layered hexagonal (held flat) Al0.67Sc0.33N with Si on 4.17% of the cation sites and C on 4.17% of the anion sites, stress-free, one quasi-random Al30Sc16Si2C2N46 cell by DFT-r2SCAN (remark: not checked against measurements) => energy difference from the wurtzite phase, E − E_wurtzite 122.3 meV per formula unit
zinc blende Al0.67Sc0.33N co-doped with 2.08% Zn and 2.08% Hf on the cation sites, fully relaxed Al30Sc16HfZnN48 supercell, one special quasi-random structure by DFT-PBEsol (remark: not checked against measurements) => energy difference from the wurtzite phase, E − E_wurtzite 108.4 meV per formula unit